First-principles data

crystal & system & method & remark & result \\
\hline
amorphous In-Ga-O with In:Ga = 1:2 & Ga atom (bonded to 5 O; 3.76 Å from the defect) at an O vacancy (charge +2; the missing O was bonded to 3 Ga; nearest metals Ga at 1.9 Å, Ga at 2.2 Å, Ga at 2.6 Å, In at 2.8 Å and Ga at 3.1 Å) & LAK on r²SCAN geometries & such values missed their lab check; a learned potential made the glass; includes a lasting rearrangement of the glass & ⁷¹Ga quadrupole coupling constant (C_Q) -16.7 MHz \\
gas-phase conversion of Ti(CH₃)Cl₃ to Ti(HCOO)Cl₃ via protonolysis by HCOOH with release of CH₄ & - & ωB97M-V//ωB97X-D3(BJ) & this method missed its lab check on activation energies & singlet TS enthalpy relative to isolated reactants (T = 298 K) 32.4 kJ/mol \\